[r2SCAN] VBaO3 (space group Cmmm, #65): V/N = 12 Å³ per atom
[HISS] CoPtFe6 (space group P-6m2) (remark: not the ground state): V/N = 14 Å³ per atom